formula  case  functional  remark  result
OH-terminated amorphous HfO₂ (6.7 OH nm⁻²)  reaction C4H11O3Si* + H* → C4H10 + H2O3Si* at a full inhibitor layer of butyltrihydroxysilane (bound by Si(nBu)(OH)3 + OH* → SiC4H11O3* + H2O; 4.2 per nm²), slab cell with a surface area of 1.19 nm²  rev-vdW-DF2//r2SCAN+rVV10  r2SCAN+rVV10 missed its lab check on layers' densities and losses; one patch of a glass that a learned potential made; other bonds change too  reaction energy before product desorption 0.20 eV; reaction energy with products at infinite separation 0.33 eV; E_des of the gaseous product 0.14 eV
OH-terminated amorphous SiO₂ (4.1 OH nm⁻²)  reaction [C4H12NSi]* + Mo(MeCp)(CO)2(NO) → [C4H12NSi]Mo(MeCp)(CO)(NO)* + CO (Mo(MeCp)(CO)2(NO) = dicarbonyl(methylcyclopentadienyl)(nitrosyl)molybdenum) at a full inhibitor layer of bis(dimethylamino)dimethylsilane (bound by SiMe2(NMe2)2 + H* → SiC4H12N* + C2H7N; 2.1 per nm²), slab cell with a surface area of 1.45 nm²  r2SCAN+rVV10  not checked against measurements; one patch of a glass that a learned potential made; the slab has a lower form  energy of the adsorbed products relative to the separated reactants 0.64 eV; overall energy change of reaction from isolated reactants to isolated products 0.81 eV
TiN(111) ending in a complete oxygen layer at the would-be nitrogen sites, with every third O atom bonded to H  reaction O-H* + Hf(NMe2)4 → O-Hf(NMe2)3* + HNMe2 (Hf(NMe2)4 = tetrakis(dimethylamido)hafnium) at a full inhibitor layer of 3-hexyne (bound by hexyne + H* → C6H11*; 3.1 per nm²), less one molecule per cell,, slab cell with a surface area of 1.62 nm²  optB88-vdW//r2SCAN+rVV10  not checked against measurements; other bonds change too  energy of the adsorbed products relative to the separated reactants 0.08 eV; overall energy change of reaction from isolated reactants to isolated products -1.27 eV